DFT results

According to HSE06-D3(BJ)//r²SCAN+rVV10 with a ωB97M-V cluster correction, the etch step F(g) → F (on its neighbour Si), with the surface's Si-Si parted (the first reaction of F• near the Si-Si back bond of (*Si)2(*SiF)SiF) on Si(100) 2×1 with both atoms of every dimer bearing one F (lateral cell area of 1.18 nm²) (remark: not checked against measurements) has a reaction energy ΔE_r from the isolated reactants to the product of -3.21 eV.

According to DFT (r2SCAN), N_O in MgO (space group Fm-3m) (charge state +1, 2 unpaired electrons) has a smallest eigenvalue of the on-site force-constant matrix of N of 7.4 eV/Å², a middle eigenvalue of the on-site force-constant matrix of N of 7.4 eV/Å² and a N self-force constant along the stiffest principal axis of 11.1 eV/Å².

At the PBEsol ΔSCF on r²SCAN geometries level, O on N's site next to Zn on Ga's site in wurtzite GaN (space group P63mc) (charge 0, atom: Ga with 3 N at 1.92 to 1.93 Å and 1 O at 1.96 Å, 2.0 Å from the defect) (remark: such values missed their lab check, which had only other elements) shows a Ga 2p core-level shift relative to the perfect crystal of 0.42 eV.

According to transition-state theory on rev-vdW-DF2//r²SCAN+rVV10, the reaction C2H5O* + H2O → EtOH + OH* at a full inhibitor layer of ethanol (bound by EtOH → C2H5O* + ½ H2; 6.7 per nm²) on bare W(110) slab (1.48 nm² surface unit cell, gas-phase pressure of 10 Pa) (remark: r2SCAN+rVV10 missed its lab check on layers' densities and losses; includes a rearrangement of the surface) has a log k (base 10, k in s⁻¹) for the surface reaction from the adsorbed state at 250 °C of 13.0.

At the ωB97M-V//ωB97X-D3(BJ) level, bond cleavage in gaseous VO2Cl⁻ yielding VOCl⁻ and a neutral O atom (remark: not checked against measurements; unsure, as CCSD(T) disagrees) shows a dissociation energy (T = 0 K) of 6.44 eV.

According to DFT (r2SCAN), ruthenium interstitial in amorphous Si2N2O (for q = +2, averaged over cells with only the lowest-energy site of each counted) (remark: this method missed its lab check; a learned potential made the glass; the guest binds to a flaw of the glass in some cells) has a distance from Ru to its nearest neighbor of 2.08 Å.

According to rev-vdW-DF2, an adlayer of Cp on Si-terminated TiSi(210) (axes b < c < a) (simulation cell of 0.97 nm² in the surface plane) (remark: not checked against measurements; the surface itself rearranges) has a mean formation energy per adsorbate at 2.1 per nm², against CH4(g) and H2(g) of 4.64 eV, a mean formation energy per adsorbate at 3.1 per nm², against CH4(g) and H2(g) of 4.90 eV and a mean formation energy per adsorbate at 4.1 per nm², against CH4(g) and H2(g) of 5.15 eV.

At the optB86b-vdW on r²SCAN geometries level, Cu dissolved in Ti2N (space group P42/mnm) (chemical-potential range limited by precipitation of the pure elements or by vacancies forming spontaneously, without other compounds as competing phases) (remark: not checked against measurements) shows an equilibrium activation energy for diffusion by the interstitial mechanism, relative to its most stable site (Ti-rich limit) of 0.53 eV and an equilibrium activation energy for diffusion by the interstitial mechanism, relative to its most stable site (N-rich limit) of 2.42 eV.

According to HSE06 on r²SCAN geometries, a Ga atom (bonded to 4 O; to 5 O without the defect; 3.13 Å from the defect) at an O vacancy (charge +2; the missing O was bonded to 1 In, 1 Ga and 2 Zn; nearest metals Zn at 1.8 Å, Zn at 1.8 Å, Ga at 2.7 Å, In at 3.0 Å and Zn at 3.0 Å) in a-InGaZnO4 (cooling rate 3 K/ps) (remark: such values missed their lab check; a learned potential made the glass; includes a lasting rearrangement of the glass) has a ⁷¹Ga quadrupolar coupling constant C_Q of 20.6 MHz.

At the hybrid DFT (HSE06) level, Mo_i in monoclinic HfO2 (spin magnetic moments of 1 and 2 μB in charge states +3 and +2, respectively, metastable in charge state +2) shows a (3+/2+) thermodynamic transition level above the valence band edge of 3.18 eV and a (3+/2+) thermodynamic transition level below the conduction band edge of 2.54 eV.

According to ωB97M-V/SMD//B3LYP-D4 with no outer waters, the aqueous equilibrium [MoO4]²⁻ + C2H6O2 ⇌ [MoO3(C2H4O2)]²⁻ + H2O (ligand, in any protonation state: ethylene glycol) (remark: not checked against measurements, and ωB97M-V/SMD's mean absolute error on binding constants is 8.1 log units) has a log K value for the reaction at 25 °C of -7.1 and a Δ_rG° at 25 °C of 40.4 kJ mol⁻¹.

According to DFT (r2SCAN), an O atom (bonded to 4 Zn; 3.20 Å from the defect) at interstitial H (charge +1; as a hydroxyl; nearest metals Zn at 2.3 Å, In at 2.7 Å, Zn at 2.7 Å, Zn at 2.8 Å and In at 2.8 Å) in amorphous In-Zn oxide (In:Zn = 1:3) (remark: not checked against measurements; a learned potential made the glass; without the cell's charged background, about 0.2 eV higher per unit of positive charge; with the core hole its sign may differ) has an initial-state O 1s core-level binding energy shift relative to the O average in the defect-free film of -0.09 eV and an O 1s BE shift (initial state only, same atom, defective minus pristine) of -0.09 eV.

According to RPBE ΔSCF on r²SCAN+rVV10 geometries, a C atom (bonded to H and 2 N; C-N 1.34 Å) of intact adsorbed 1,2,4-triazole on Mo(110), with half a layer of O in threefold hollows (2×1) (coverage 0.89 per nm²) (remark: not checked against measurements) has a core-level C 1s binding-energy shift (relative to C bonded to H and 2 N in gaseous triazole, 1.32 and 1.36 Å from its heavy neighbours, after adding the adsorbate-free surface's work function) of -1.38 eV.

At the HSE06 on r²SCAN+rVV10 geometries level, Ta in place of Ti at the 180° domain wall on (100) in tetragonal PbTiO3 (with a and b clamped to SrTiO3, charge +1, defect at (0.5, 0.5, 0.5) of the non-polar parent's cell, one defect per 65 Å² of wall) (remark: not checked against measurements; uncorrected for its images' field, which can attract the wall) shows an E_b to the domain wall (positive if attractive) of 0.050 eV and an absolute energy difference between the two domains of 0.002 eV.

According to PBEsol ΔSCF on r²SCAN+rVV10 geometries, a C atom (in C2H5; bonded to 3 H and C) of the adsorbed product of the step ZnEt2 → ZnEt* + Et* on Ru(0001)-(2×2) with 0.25 ML of O in hcp sites (surface coverage 0.99 nm⁻²) (remark: its lab check passed, but had no case like this; the product may have lower forms) has a C 1s core-electron binding energy (CEBE) from E_F on a scale anchored to one measured line of 284.32 eV.

According to r²SCAN + Kubo-Greenwood on PBEsol geometries, Pt randomly substituted for Si in PtSi (space group Pnma) (c = 6.0/100 per lattice site, or 12% relative to Si sites only, static ions, directional average) (remark: not checked against measurements; the perfect host distorts too; part may come from the host's own distortion; a cell changed shape, which a film might not allow) has an electrical resistivity in the T → 0 limit of 114 μΩ-cm and a residual resistivity per unit defect concentration of 19 μΩ cm per % of sites.